DFT results

According to revTPSS, SnZrHfSe6 (#146) (remark: doubtful: it includes the strain energy of another functional's geometry) has an energy relative to the composition-weighted average of HfSn2Se6 and HfZr2Se6 in their R-3 forms of 23.10 meV/atom.